Simulation summary

compound, system, functional, remark, E_act (adsorbed reactants → TS) [eV], ETS relative to the separated reactants [eV], reverse barrier height measured from the adsorbed product state [eV]
α-cristobalite SiO2(101) with 4.9 single silanols per nm², "reaction O-Ta(OEt)4* + H2O → O-Ta(OH)(OEt)3* + EtOH (co-reactant's ligand exchange; following O-H* + Ta(OEt)5 → O-Ta(OEt)4* + EtOH; the grafted Ta is bonded to one O and one OH of the surface), 1.63 nm² cell", r2SCAN+rVV10, this method missed its lab check on barriers, 0.32, -0.57, 0.04